Within LAK ΔSCF on r2SCAN geometries, a Zn atom (neighbours O at 1.95, 1.99, 2.05 and 2.13 Å; H at 1.69 Å; nearest metal Ga at 2.89 Å; 1.69 Å from the defect) at interstitial H (charge -1; as H on metal; nearest metals Zn at 1.7 Å, In at 1.8 Å, Ga at 2.9 Å, Zn at 3.0 Å and In at 3.2 Å) in amorphous InGaZnO4 (remark: not checked against measurements; a learned potential made the glass; usually not the lowest form at this charge; includes a lasting rearrangement of the glass; without the cell's charged background, about 0.2 eV higher per unit of positive charge) is found to have a Zn 2p XPS binding energy shift vs. the mean over Zn atoms in the defect-free film of -0.54 eV.